otherwise H-passivated Si(001)-(2×1) surface, band of the rock of BH2 bonded to two Si (mixed with the twist of BH2 bonded to two Si; one mode per cell) at the reacting site after the step B2H6(g) → BH3* + BH3(g) (at the two atoms of one dimer (bare Si and bare Si)), 2.4 nm² cell
functional: DFT-PBEsol
remark: not checked against measurements; the product may have lower forms
IIR per cell (E ⊥ surface): 0.0 km/mol

(101)-oriented alpha-cristobalite SiO2 with 4.9 Q3 Si-OH surface sites per nm², band of the Si-O stretch of O bonded to Hf and Si (mixed with the Hf-O stretch of O bonded to Hf and Si; one mode per cell) at the reacting site before the step O-HfCl3* + N2H4 → O-HfCl2(NHNH2)* + HCl (earlier: HfCl4 binds at O-H and loses Cl as HCl), 1.6 nm² cell
functional: rev-vdW-DF2
remark: not checked against measurements
IIR per cell (E ⊥ surface): 350 km/mol